HSE06+D3(BJ) predicts that H_i near the a-HfO2/1L-MoS2 interface (0.4 Å into the monolayer MoS2 from interface 2, bonded to 1 O at charge +1, bonded to 1 Hf at charge -1) (remark: one site in one model; this method missed its lab check) has an isotropic hyperfine coupling constant A_iso of the 95Mo nucleus with the most spin density, charge state 0 of 42.9 MHz.